According to PBEsol on rescaled r2SCAN geometries, a free-standing (100) slab, 0.72 nm thick, of nickel monoaluminide (NiAl) (#221) (thickness 5 atomic layers, two Al-terminated surfaces, T = 300 K, I ∥ [011]) (remark: not checked against measurements; a slightly lower magnetic state may exist) has a ballistic conductance per unit width G/W of 11.9 G₀/nm, a ballistic Landauer conductance per cross-sectional area G/A of 1.29 ×10¹⁵ S/m², an area-normalized ballistic conductance relative to bulk of 1.25 and a σ/σ<sub>bulk</sub> (same constant τ) of 1.14.
According to PBEsol on rescaled r2SCAN geometries, a free-standing 1.07 nm thick (001) film of Al3Ti (I4/mmm) (D022 structure, 5 atomic layers, both faces Al-terminated, 300 K, current along [110]) (remark: not checked against measurements) has a ballistic conductance per unit width G/W of 5.56 G₀/nm, a ballistic Landauer conductance per cross-sectional area G/A of 0.403 ×10¹⁵ S/m², an area-normalized ballistic conductance relative to bulk of 0.823 and a σ/σ<sub>bulk</sub> (same constant τ) of 0.558.
At the r2SCAN meta-GGA level, a free-standing (110) slab, 0.67 nm thick, of tungsten (W) (#229) (3 ML, T = 300 K, I ∥ [1-1-1]) (remark: not checked against measurements) shows a width-normalised ballistic conductance for a chemical potential shift of -0.2 eV of 12.9 G₀/nm, a width-normalised ballistic conductance for a chemical potential shift of -0.1 eV of 12.2 G₀/nm, a width-normalised ballistic conductance for a chemical potential shift of +0.1 eV of 11.6 G₀/nm and a width-normalised ballistic conductance for a chemical potential shift of +0.2 eV of 11.8 G₀/nm.
At the RPBE on rescaled r2SCAN geometries level, a free-standing (100) slab, 1.02 nm thick, of scandium trialuminide (Al<sub>3</sub>Sc) (#221) (5-atomic-layer slab, Al termination on both surfaces, ordered N overlayer adsorbed on the upper one at a coverage of 6 atoms/nm², 300 K, current ∥ [010]) (remark: not checked against measurements) shows a ballistic conductance per unit width G/W of 5.68 G₀/nm, a ballistic Landauer conductance per cross-sectional area G/A of 0.425 ×10¹⁵ S/m², an area-normalized ballistic conductance relative to bulk of 0.741, a σ/σ<sub>bulk</sub> (same constant τ) of 0.532 and a ballistic conductance relative to the clean film along the same crystal direction of 0.789.